## sodium bismuth sulfide(11-20) [R-3m, no. 166], slab thickness = 4.0 Å
PBEsol results
electron affinity: 2.6 eV

## AlN [Fm-3m], (110) surface, 5.7 Å film
PBEsol results
electron affinity: 3.9 eV
experiment: AlN (phase not stated): electron affinity = 1.9 eV (clean surface, approximate)

## Mg3SSeTe(11-20) [P3m1, no. 156], slab thickness = 4.3 Å
PBEsol results
electron affinity: 3.1 eV

## AuLuSn(110) [F-43m, no. 216], slab thickness = 4.6 Å
r²SCAN+D3(BJ) results
electron affinity: 3.6 eV

## SeTeW [Pm, no. 6], 2D sheet, layer number N = 1
r²SCAN+D3(BJ) results
electron affinity: 3.7 eV

## ordered Sc0.5In0.5N, (11-20) thin film, slab thickness of about 7 Å
r2SCAN results
electron affinity: 3.1 eV

## P-copper tungsten sulfide, 2D sheet, layer number N = 1
r²SCAN+D3(BJ) results
electron affinity: 4.1 eV

## gallium telluride, As substituting for Te in a sheet, sublattice concentration 1/18
HSE06 results
remark: doubtful
electron affinity: 5.1 eV

## 6H-zinc sulfide(10-10), slab thickness = 7.8 Å
PBE results
electron affinity: 4.2 eV
experiment: ZnS (phase not stated): electron affinity = 4 eV

## PtS2Se4Sn2 [Cm, no. 8], 2D sheet, N = 2 layers
PBE results
remark: doubtful
electron affinity: 4.9 eV

## ordered Mg0.5Cd0.5Cl2 [C2/m, no. 12], 2D sheet, layer number N = 1
HSE06@PBE results
electron affinity: 3.3 eV

## tetradymite-type Sb2SeTe2 [R-3m, no. 166], 2D sheet, N = 3 layers
LDA results
electron affinity: 4.5 eV

## BeS2Sn [Cm, no. 8], 2D sheet, N = 2 layers
PBE+D3(BJ) results
remark: doubtful
electron affinity: 4.4 eV

## ZrO2 [P42/nmc], (100) surface, 14.3 Å film
PBE results
remark: doubtful: the cells may differ in a second way, such as a distortion that only some of them made, so their differences needn't come from the stated change
electron affinity: 2.4 eV
experiment: ZrO2 (phase not stated): electron affinity = 2.07 eV

## ScAlN2 [P4/mmm], (110) surface, 4.3 Å film
HSEsol results
electron affinity: 2.2 eV

## BiSbTe3 [C2/m], sheet, 1 layer
LDA results
electron affinity: 4.6 eV